Calculated properties

Compound & Space group & Method & Ionization energy [eV] \\
\hline
BaIn2Sb4(001) & Pnma, no. 62 & r2SCAN+rVV10 & 3.38 \\